With transition-state theory on RPBE with r²SCAN+rVV10's prefactor, we obtain for one adsorbed Bi atom on an Ta(100) substrate (remark: the same calculation in r2SCAN+rVV10 missed its lab check on barriers) a surface-diffusion hop rate per path, lowest-barrier direction, 25 °C of 2.8e-13 s⁻¹, a surface-diffusion hop rate per path, lowest-barrier direction, 100 °C of 3.1e-08 s⁻¹, a surface-diffusion hop rate per path, lowest-barrier direction, 250 °C of 0.017 s⁻¹ and a surface-diffusion hop rate per path, lowest-barrier direction, 400 °C of 26 s⁻¹.
With transition-state theory on PBEsol with r²SCAN+rVV10's prefactor, we obtain for one adsorbed Pb atom on an W(110) substrate (remark: the same calculation in r2SCAN+rVV10 missed its lab check on barriers) a surface-diffusion hop rate per path, lowest-barrier direction, 25 °C of 3.8e+06 s⁻¹, a surface-diffusion hop rate per path, lowest-barrier direction, 100 °C of 5e+07 s⁻¹, a surface-diffusion hop rate per path, lowest-barrier direction, 250 °C of 9.1e+08 s⁻¹ and a surface-diffusion hop rate per path, lowest-barrier direction, 400 °C of 4.6e+09 s⁻¹.
Calculations on one Cu atom adsorbed on two Ru monolayers grown pseudomorphically on Pt(111) with transition-state theory on PBEsol with r²SCAN+rVV10's prefactor (remark: not checked against measurements; the added element's arrangement is assumed) yield a surface-diffusion hop rate per path, lowest-barrier direction, 25 °C of 1.1e+10 s⁻¹, a surface-diffusion hop rate per path, lowest-barrier direction, 100 °C of 3.3e+10 s⁻¹ and a surface-diffusion hop rate per path, lowest-barrier direction, 250 °C of 1.1e+11 s⁻¹.
With transition-state theory on PBEsol, we obtain for an isolated Co adatom on Cu(100) with 0.25 ML of Co substituted into the surface layer (remark: not checked against measurements; a lower route may have been missed; a lower site may have been missed; the added element's arrangement is assumed) a surface-diffusion hop rate per path, lowest-barrier direction, 25 °C of 1.2e-10 s⁻¹, a surface-diffusion hop rate per path, lowest-barrier direction, 100 °C of 4.2e-06 s⁻¹, a surface-diffusion hop rate per path, lowest-barrier direction, 250 °C of 0.65 s⁻¹ and a surface-diffusion hop rate per path, lowest-barrier direction, 400 °C of 490 s⁻¹.